r2SCAN on HSE06 geometries run on ZB GaAs, interstitial C atom (C_i), charge 0, spin 1, about Cs symmetry, nucleus: As with 1 C at 1.84 Å and 2 Ga at 2.41 Å, 1.84 Å from the atom with the most spin finished: eQV_zz/h at the ⁷⁵As nucleus = 76.4 MHz, ∫(ρ↑ − ρ↓) dV over the atom's Voronoi cell = 0.618 electrons